With BEEF-vdW on rev-vdW-DF2 geometries, we obtain for an ordered monolayer of the thiol C2H6S (R-SH → RS* + H*, R = ethyl, H* on a surface anion) on clean GaN(10$\bar{1}$0) surface (remark: not checked against measurements; a small difference, which magnifies errors) an incremental reaction energy per added molecule (2.43 → 3.04 nm⁻², negative if exothermic) of -2.6 eV and an incremental reaction energy per added molecule (3.04 → 4.06 nm⁻², negative if exothermic) of -2.4 eV. Calculations on an ordered monolayer of the amine C6H7N (R-NH2 → RNH2*, R = phenyl) on bare tetragonal SrTiO3(001), TiO2-ended with optB88-vdW on rev-vdW-DF2 geometries (remark: not checked against measurements; a small difference, which magnifies errors; at one density or more, not every molecule is bonded to the surface) yield an incremental reaction energy per added molecule (3.30 → 4.95 nm⁻², negative if exothermic) of -1.0 eV. With r²SCAN+rVV10 on rev-vdW-DF2 geometries, we obtain for an ordered monolayer of the carboxylic acid C7H5F9O2 (R-COOH → RCOO* + ½ H2, R = 1H,1H,2H,2H-perfluorohexyl) on pristine Pt(111) (remark: not checked against measurements; a small difference, which magnifies errors) an incremental reaction energy per added molecule (2.50 → 3.00 nm⁻², negative if exothermic) of -0.9 eV and an incremental reaction energy per added molecule (3.00 → 3.75 nm⁻², negative if exothermic) of -0.8 eV. With optB88-vdW on rev-vdW-DF2 geometries, we obtain for an ordered monolayer of the thiol C4H10S (R-SH → RS* + ½ H2, R = butyl) on pristine Ru(10$\bar{1}$0) (remark: not checked against measurements; a small difference, which magnifies errors) an incremental reaction energy per added molecule (3.49 → 4.36 nm⁻², negative if exothermic) of -3.1 eV.